- amorphous oxide with a metal composition of In:Ga:Zn = 3:2:1, Ga atom (neighbours O at 1.79, 1.83 and 1.87 Å; nearest metal Ga at 2.73 Å; 1.84 Å from the defect) with the most spin in its sphere at an O vacancy (charge +1; the missing O was bonded to 2 In and 2 Ga; nearest metals Ga at 1.8 Å, Ga at 1.9 Å, In at 2.2 Å, In at 2.4 Å and Ga at 3.5 Å): LAK on r2SCAN geometries (remark: a learned potential made the glass; this form is never the stable one in HSE06) atomic s spin population ρs in the PAW sphere 0.041 electrons, p-electron spin moment of the atom within its PAW sphere 0.080 electrons, d spin density integrated over the atom's PAW sphere 0.020 electrons
- 4H-carborundum in P63mc, oxygen-oxygen pair (O(C)–O(C)), 4H polytype, charge -1, spin 1/2, on the hexagonal site of C and the hexagonal site of C, about C1 symmetry, nucleus: Si with 1 O at 1.67 Å, 2 C at 1.87 to 1.88 Å and 1 Si at 2.35 Å, 2.92 Å from the atom with the most spin: DD-PBE0 on HSE06 geometries (remark: the isotropic part lacks core polarization) isotropic HFCC of ²⁹Si -31.2 MHz, axial component b of the ²⁹Si hyperfine tensor (A∥ = a + 2b) -5.09 MHz
- elemental silicon in Fd-3m, in tension along [221], other stresses relaxed: RPBE (remark: not checked against measurements) ε_eng at peak tensile stress 22.5 %
- a-InGaZnO4, Zn atom (with a share of the trapped electrons; neighbours O at 1.96, 2.01 and 2.12 Å; nearest metal Ga at 2.35 Å; 2.63 Å from the defect) at interstitial H (charge -1; as a hydroxyl; nearest metals Zn at 2.3 Å, Zn at 2.5 Å, Ga at 2.6 Å, Zn at 2.6 Å and Ga at 2.7 Å): r2SCAN ΔSCF (remark: not checked against measurements; a learned potential made the glass; metals trap two of the electrons, and in HSE06 such forms are almost never as stable as charge +1; without the cell's charged background, about 0.2 eV higher per unit of positive charge) zinc 2p core-level binding energy minus its mean value in the film without defects -0.07 eV
- dissociation step *Ti(CH3)Cl3 → *TiCl3 + *CH3 on the (100) facet of TiN terminated by both N and Ti: optB88-vdW//rev-vdW-DF2 (remark: the same calculation in rev-vdW-DF2 missed its lab check) transition-state energy relative to the adsorbed reactant 1.50 eV, transition-state level on the energy profile, with the gas-phase reactant as zero -2.09 eV
- aqueous-phase scission of the germanium–silicon bond in Ge(SiH3)(OH)2-SiH3 (a molecular model for SiGe) by the HF2⁻ ion, 2 further explicit waters, etchant at 1 mol/L, associative path: ωB97M-V/SMD//B3LYP-D4 (remark: this method missed its lab check; ωB97M-V's barriers for Ge and SiGe are far above those from measured etch rates) free energy of activation ΔG_act (25 °C, max. rise from reactants or any prior minimum) 132.0 kJ mol⁻¹, log10 of the reaction rate per bond in 1/s from the Eyring equation at 25 °C with 1 M etchant -10.3, log10 of the dilute-limit bimolecular TST rate constant per bond in M⁻¹ s⁻¹ at 25 °C -10.3
- gas-phase oxidative addition Rh(C2H4)Cp + SiH2Cl2 → RhH(SiHCl2)(C2H4)Cp: r2SCAN-D4//ωB97X-D3(BJ) (remark: the same calculation in ωB97M-V missed its lab check on transition metals' reaction enthalpies) ΔHr(T = 298 K) -216.7 kJ mol⁻¹
- Mo(321) with adsorbed CHCCHCCH: rev-vdW-DF2 net atoms-in-molecules (AIM) charge of the adsorbate -2.15 e, Δφ on adsorption at 1.11 nm² per adsorbate -0.21 eV, highest harmonic wavenumber of the adsorbate 2993 cm⁻¹
- amorphous oxide with a metal composition of In:Ga:Zn = 2:2:1, O atom (bonded to 2 In and 1 Ga; 2.94 Å from the defect) at interstitial H (charge -1; as a hydroxyl; nearest metals In at 2.6 Å, In at 2.8 Å, In at 2.9 Å, Ga at 3.0 Å and In at 3.1 Å): HSE06 on r2SCAN geometries (remark: such values missed their lab check; a learned potential made the glass; the structure isn't a minimum in HSE06; metals trap two of the electrons, and in HSE06 such forms are almost never as stable as charge +1; includes a lasting rearrangement of the glass) ¹⁷O quadrupole coupling C_Q (eQV_zz/h) 4.84 MHz
- GaN in P63mc, threading screw (c-type) dislocation, Burgers vector [0001], line along [0001], core structure: double 6 ring, with bonds between like atoms, dipole array with cores 19 Å apart: r²SCAN (remark: this method missed its lab check) dislocation core energy difference from the r2SCAN lowest-energy core reconstruction 0.021 eV/Å
- e + MnCl(CO) → CO + MnCl+ + 2e (dissociative ionization, gas phase): B2GP-PLYP-D3(BJ)//ωB97X-D3(BJ) (remark: not checked against measurements; spin-contaminated) thermodynamic energy threshold E_thr at 0 K 8.14 eV
- aqueous-phase reaction between HCl and Hf(OH)3(OHf(OH)3) producing HfCl(OH)3 and Hf(OH)4, undissociated molecules at 1 mol/L in pure water, no explicit solvent: r2SCAN-D4/SMD//B3LYP-D4 (remark: checked against only a few measurements) Gibbs free energy of reaction at 25 °C -37.0 kJ mol⁻¹
- clean W(110), reaction AlMe3 → AlMe2* + Me* (AlMe3 = trimethylaluminium) at a full inhibitor layer of bis(dimethylamino)dimethylsilane (bound by SiMe2(NMe2)2 → SiC4H12N* + C2H6N*; 1.3 per nm²), less one molecule per cell,, 1.48 nm² cell, gas at 10 Pa: transition-state theory on optB88-vdW//r2SCAN+rVV10 (remark: not checked against measurements; from a constrained structure, not a true saddle; with estimated vibrations) log10 of the rate constant from the adsorbed state in s⁻¹ at 250 °C 9.9
- aminated monoclinic HfO2(001), with 3.8 bridging NH2 and 3.8 bridging OH per nm², O atom (in C2H3O2; bonded to C; accepting an H bond from N) of reacted acetic acid (split into C2H3O2 (on Hf) and H (on N)), coverage 0.95 per nm²: r2SCAN on r2SCAN+rVV10 geometries (remark: the surface is metastable, as it has a lower form; other products may be lower) Q_Bader of O (ground state) -1.22 e, net Bader charge of the core-ionized oxygen atom, core-hole charge included -0.69 e, increase in the adsorbate's Bader electron population with the core hole (an overestimate of the charge transfer) 0.17
- Fe diffusion along the Σ9 (221)[1-10] symmetric tilt grain boundary in fcc Cu: PBEsol (remark: the same calculation in r2SCAN missed its lab check) Q = E_f + Em along [1-10] (E_f = 0 if no defect must form) 1.15 eV, Q = E_f + Em along [11-4] (E_f = 0 if no defect must form) 1.16 eV, minimum activation energy over directions, referenced to bulk diffusion -1.01 eV, Ea,gb(min) − Ea,bulk + ΔE_seg -1.05 eV
- bare monoclinic ZrO2(-111), etch step PF3(g) → F (on 1 Zr) + PF2 (on 1 O and 2 Zr) (PF3 breaking its P-F bond), 1.33 nm² cell: HSE06-D3(BJ)//r2SCAN+rVV10 (remark: not checked against measurements; the path starts from an adduct; the saddle covers only a later part of the step) activation energy from the adsorbed state 0.05 eV, ΔE‡ measured from the separated reactants -1.46 eV, overall activation barrier ΔE‡ (largest uphill difference between any state and a subsequent one) 0.05 eV